{"compound": "CrTa2S6", "space_group": "C2/m", "system": "(20-1) surface", "method": "r2SCAN", "work function [eV]": 5.33}
{"compound": "Zr₂CuGeSi₃(101) surface", "space_group": "Cmcm, No. 63", "method": "r2SCAN", "work function [eV]": 4.17}
{"compound": "LaRh₂B₂C(114) surface", "space_group": "I4/mmm, No. 139", "method": "r2SCAN", "work function [eV]": 3.44}
{"compound": "TiNb2C2", "space_group": "C2/c", "system": "(11-1) surface", "method": "r2SCAN", "work function [eV]": 3.42}